[r²SCAN] BaCaSn (100) (No. 62): surface energy = 0.57 J/m2